Simulation summary

* Ba1 Sb2 Zn2 (space group Pnma): r2SCAN+rVV10 calculated band-gap energy 0.05 eV
* Tl2SnCl6 (space group Fm-3m): HSEsol calculated band-gap energy 3.64 eV
* AgLaSe2 (space group P21/c): HSE calculated band-gap energy 1.81 eV
* Co4 Cu3 Mg1 O12 (space group Im-3): r²SCAN calculated band-gap energy 0.00 eV